Calculated properties

## monoclinic Rb2Gd4Cu4S9 (rubidium gadolinium copper sulfide) (C2/m, no. 12)
r²SCAN results
effective hole mass parallel to b: 0.95 m₀
hole effective mass along [100]: 1.6 m₀
hole effective mass perpendicular to the ab plane: 4.2 m₀